Compound  Space group  Case  Theory  Largest local magnetic moment (spin contribution) [μ_B]  MAE (positive for easy axis) [meV atom⁻¹]  Magneto-crystalline anisotropy energy (MAE) per volume (positive values favour an easy axis) [MJ/m³]  Orbital magnetic moment of the most magnetic element [μ_B]
LaMnSbO6  P312  at 3 GPa  PBEsol  2.683  0.000  0.002  -0.022